Calculated properties

Calculations on ordered Sn0.25Ge0.375Si0.375 [Cmm2] with DFT (r2SCAN) yield a density of electronic states g(E) within roughly 0.2 eV on either side of the Fermi level of 0.011 states/eV per atom, a Voigt–Reuss–Hill shear modulus of 48.13 GPa, a Young's modulus E in the Hill approximation of 117.3 GPa, a VRH Poisson's ratio of 0.219, a H_V (empirical estimate) of 7.267 GPa and a longitudinal sound velocity v_l (polycrystalline) of 5.410 km s⁻¹.
Calculations on LaScZn2 [Fm-3m] with DFT (r2SCAN) (remark: doubtful: the average over energy may be far from the value at the Fermi level itself, and can even change the other way) yield a density of electronic states g(E) within roughly 0.2 eV on either side of the Fermi level of 1.115 states/eV per atom.
With r2SCAN+rVV10, we obtain for TiVCN [R3m] (at 2.5 GPa) a density of electronic states g(E) within roughly 0.2 eV on either side of the Fermi level of 0.405 states/eV per atom and an average v_F of 4.439 10⁵ m/s.
Calculations on Ti3Se [Cmcm] with hybrid DFT (HSE06) yield a density of electronic states g(E) within roughly 0.2 eV on either side of the Fermi level of 0.376 states/eV per atom.
With AM05, we obtain for ZnCaGe [P63/mmc] a density of electronic states g(E) within roughly 0.2 eV on either side of the Fermi level of 0.152 states/eV per atom.
Calculations on La2PSe [R-3m] with vdW-DF3-opt1 yield a density of electronic states g(E) within roughly 0.2 eV on either side of the Fermi level of 0.398 states/eV per atom and an average v_F of 6.011 10⁵ m/s.
With r2SCAN+SOC, we obtain for Ir3Cr [Pm-3m] a density of electronic states g(E) within roughly 0.2 eV on either side of the Fermi level of 0.684 states/eV per atom, a largest atomic spin magnetic moment of 2.479 μ_B and a maximum absolute site-resolved orbital moment m_orb of 0.079 μ_B.
Calculations on Sc4PdNi2Cu [R-3m] (+1% biaxial strain in the (10-10) plane) with optB86b-vdW yield a density of electronic states g(E) within roughly 0.2 eV on either side of the Fermi level of 0.687 states/eV per atom.